DFT results

formula  space group  system  method  remark  result
a-Nb2O5  -  reaction Nb-O + H2 → Nb-H + H-O of one molecule with one Nb-O bond, at one 2 Å bond picked as typical, with the attacked Nb bonded to 6 O, and the leaving O to 2 Nb at an angle of 163° to the bond  r²SCAN+rVV10  a learned potential made the glass; other bonds change too; reducing the cations instead may be far more favourable; the attacked bond doesn't fully break  change in zero-point energy on reaction (from the free molecule and the empty glass) 0.25 eV
reaction TiCpCl3* → TiCl3* + (Cp)* on Si-terminated C54-TiSi2(111) precovered with 13.9 H per nm²  -  1.36 nm² cell  harmonic transition-state theory on RPBE//rev-vdW-DF2  the surface itself rearranges; may include a further rebuilding of the surface; the path may rise further; a lower path may have been missed; only an estimate, as no saddle converged; may be too fast, as any rise to the separated fragments isn't counted; the reactant is unbound in this method, so this means little  log10 of the forward rate constant in s⁻¹ at 200 °C -11.8; log10 of the forward rate constant in s⁻¹ at 300 °C -7.7; log10 of the forward rate constant in s⁻¹ at 400 °C -4.8
amorphous gallium zinc oxide with an atomic Ga:Zn ratio of 1:2  -  O atom (neighbours Ga at 1.83 Å (which has 4 O), Zn at 1.91 Å (4 O), Zn at 1.95 Å (4 O); 3.77 Å from the defect) at an O vacancy holding one H (charge -1; as H on metal; the missing O was bonded to 4 Zn; nearest metals Zn at 1.8 Å, Zn at 1.8 Å, Zn at 2.0 Å, Zn at 2.2 Å and Ga at 3.1 Å)  LAK ΔSCF on r²SCAN geometries  not checked against measurements; a learned potential made the glass; it may ionize in a larger cell; metals trap two of the electrons, and in HSE06 such forms are almost never as stable as charge +1; without the cell's charged background, about 0.2 eV higher per unit of positive charge  core-electron binding energy shift ΔCEBE of O 1s from the O mean in the defect-free film -0.66 eV
monoclinic ZrO2  -  nearest-neighbor Ga_Zr–Hf_Zr pair, charge 0, spin 1/2, about C1 symmetry, nucleus: Hf with 7 O at 2.04 to 2.27 Å, part of the defect, 5.76 Å from the atom with the most spin  DD-PBE0 on HSE06 geometries  a lower, rearranged state exists; the isotropic part lacks core polarization  isotropic component of the ¹⁷⁷Hf hyperfine tensor -0.05 MHz; ¹⁷⁷Hf dipolar HFC A_dip (A∥ = A_iso + 2A_dip) 0.01 MHz
amorphous indium zinc oxide with an atomic In:Zn ratio of 1:1  -  Zn atom (bonded to 4 O; 2.62 Å from the defect) at interstitial H (charge -1; as a hydroxyl; nearest metals Zn at 2.5 Å, Zn at 2.6 Å, Zn at 2.7 Å, In at 2.9 Å and Zn at 3.2 Å)  DFT (r2SCAN)  such values missed their lab check; a learned potential made the glass; it may ionize in a larger cell; metals trap two of the electrons, and in HSE06 such forms are almost never as stable as charge +1  ⁶⁷Zn quadrupolar coupling constant C_Q 15.7 MHz; η_Q 0.61
amorphous In-Ga-Zn oxide (In:Ga:Zn = 2:1:1)  -  In atom (bonded to 5 O; 3.90 Å from the defect) at an O vacancy with one H 2.1 Å away (charge -1; as H on metal; the missing O was bonded to 2 Ga and 1 Zn; the metals nearest to the vacant site are Ga at 1.6 Å, Zn at 1.9 Å, Ga at 1.9 Å, Ga at 2.7 Å and Zn at 3.4 Å)  HSE06 on r²SCAN geometries  such values missed their lab check, which had only other elements; a learned potential made the glass; it may ionize in a larger cell; metals trap two of the electrons, and in HSE06 such forms are almost never as stable as charge +1  ¹¹⁵In quadrupole coupling C_Q (eQV_zz/h) -177 MHz
B3 AlP  -  point defect La_Al, neutral, 1e20 defects/cm³  PBEsol (partly with r²SCAN force constants) + T-matrix and Boltzmann transport  the same calculation in r2SCAN missed its lab check; from a small supercell, whose images affect the defect strongly  phononic thermal conductivity k_ph at 200 K 40.1 W m-1 K-1; phononic thermal conductivity k_ph at 400 K 25.9 W m-1 K-1; phononic thermal conductivity k_ph at 600 K 19.0 W m-1 K-1
the reaction Ir(CH2CHCH2)3* → Ir(CH2CHCH2)2* + CH2CHCH2* on Ir(211) precovered with 5.5 H per nm²  -  1.82 nm² cell  rev-vdW-DF2  -  transition-state Ir–C bond length for the bond being broken 2.40 Å; imaginary frequency of the transition state (magnitude, rigid slab) 113 cm⁻¹; q_Bader(ads) at the TS -0.20 e; zero-point energy correction to the forward activation energy -0.02 eV
β-Si3N4(0001) with 6.0 NH2 and 6.0 NH per nm²  -  C atom (in C6H23HfN6Ti; bonded to 3 H and N; one of 6 alike) of the adsorbed product of the step Hf-N-H* + Ti(NMe2)4 → Hf-N-Ti(NMe2)3* + HNMe2 (earlier: HfCl4 binds at N-H and loses Cl as HCl, then NH3 replaces the grafted group's Cl with NH2, releasing HCl (three times)), coverage 0.67 per nm²  PBEsol ΔSCF on r²SCAN+rVV10 geometries  not checked against measurements; the product may have lower forms  C 1s core-level shift vs. C bonded to 3 H and N in gas-phase Ti(NMe2)4, averaged over 8 such atoms -1.82 eV
Nb-Al compound NbAl3  I4/mmm, tetragonal  D022 structure, in compression along [100], other stresses relaxed  DFT (r2SCAN)  -  strain energy at 0.8% compressive strain 0.7 meV per atom; strain energy at 2% compressive strain 4.5 meV per atom; strain energy at 4% compressive strain 18.2 meV per atom; strain energy at 6% compressive strain 41.4 meV per atom; strain energy at 8% compressive strain 74.0 meV per atom; strain energy at 10% compressive strain 115.5 meV per atom
gas-phase conversion of Sc(OH)2Br to Sc(OH)3 via protonolysis by H2O with release of HBr  -  -  ωB97M-V//ωB97X-D3(BJ)  this method missed its lab check on transition metals' reaction enthalpies; a structure keeps a stray imaginary mode  ΔH of reaction at 298 K 50.0 kJ mol⁻¹; reaction free energy ΔG at 100 °C and 1 bar 51.6 kJ mol⁻¹; reaction free energy ΔG at 200 °C and 1 bar 51.8 kJ mol⁻¹; reaction free energy ΔG at 300 °C and 1 bar 51.8 kJ mol⁻¹; reaction free energy ΔG at 400 °C and 1 bar 51.6 kJ mol⁻¹
the reaction Mo((CH3)3CN)2(HN(CH3)2)(NH)* → Mo((CH3)3CN)2(NH)* + HN(CH3)2* on Mo/N-terminated β-Mo2N(001)  -  -  r²SCAN+rVV10//rev-vdW-DF2  this method puts whole depositions too far uphill  energy of reaction with all species adsorbed separately -0.84 eV
solid Mn(hfac)2(C3H6O)2 (C3H6O has SMILES CC(C)=O)  -  molecular crystal, space group Cc, an ordered model of a disordered crystal  rev-vdW-DF2  -  calculated density 1.798 g/cc; length of the crystallographic unique axis 13.034 Å; lowest optical phonon frequency at Γ 16 cm⁻¹
Si2N2O  Cmc2_1, orthorhombic  diffusion of interstitial Cr, path: the lowest for long-range travel along one line, charge +1  hybrid DFT (HSE06)  the supercell may bias an open shell's anisotropy; not checked against measurements  ΔP_min, lowest principal value of the transition-state elastic dipole tensor less the orientational average of the ground-state one (P > 0 for expansion) 2.5 eV; second-largest eigenvalue of the migration dipole tensor P_sad − ⟨P_gs⟩, ground state averaged over its orientations, positive sign for dilation 2.7 eV; maximum eigenvalue of the elastic dipole difference P_saddle − ⟨P_gs⟩, with ⟨ ⟩ the average over orientations (positive = expansive) 8.7 eV
Al-site Zn near the a-Al2O3/a-InGa3Zn2O8 interface  -  1.3 Å into the amorphous Al2O3 from interface 2, at a site bonded to 4 O, Fermi level at the VBM of amorphous InGa3Zn2O8, against hcp Zn and fcc Al  HISS  one site in one model; a hybrid's energy for a metal is a doubtful reference; not checked against measurements  defect formation energy in charge state +1 4.92 eV; defect formation energy in charge state -1 7.94 eV
otherwise H-covered diamond(111)  -  reaction H(g) + SiH3* → SiH2* + H2(g) (abstraction by a radical) at a surface C atom, a neighbouring C bears H, 0.88 nm² cell  rev-vdW-DF2//r²SCAN+rVV10  r2SCAN+rVV10 missed its lab check on barriers  activation energy from the adsorbed state 0.02 eV; transition-state energy relative to the separated reactants -0.10 eV; activation energy of the reverse reaction starting from the adsorbed products 0.85 eV; ΔE‡_overall, largest rise from any state to a subsequent one, desorption step included 0.05 eV